According to HSE06, Cs2Ga2BrCl5 [P1] (remark: doubtful: it includes the strain energy of another functional's geometry) has a mixing energy relative to CsGaCl3 and CsGaBr3 in the P-1 structure of 2.815 meV per atom.

According to PBEsol, BeAu2SiTe4 [I-4] has a lowest ω_opt(Γ) (< 0 if imaginary) of 24.85 cm-1, a directionally averaged lattice thermal conductivity κL at 300 K of 0.830 W m⁻¹ K⁻¹, an in-plane (⊥ c) lattice thermal conductivity at 300 K of 0.873 W m⁻¹ K⁻¹ and an isotropic average of the lattice thermal conductivity tensor at 300 K in the absence of isotopic disorder of 0.846 W m⁻¹ K⁻¹.

According to PBEsol, Cl6HRu [C2/m] (at 2 GPa) has a largest single-site spin moment (m_max) of 1.505 μ_B.

At the PBEsol level, Au2Mo3V3 [R32] (on the lattice of V3Mo3Ni2) (remark: without LO-TO splitting) shows a highest-frequency Γ mode without LO–TO splitting of 349 cm-1.